Computed values

[r²SCAN+U] CuNiP₂O₇ (C2): B_0 = 135 GPa
[r2SCAN] Zr₅Si₃C(213̄2) surface (P6₃/mcm): surface energy per unit area = 2.11 J/m^2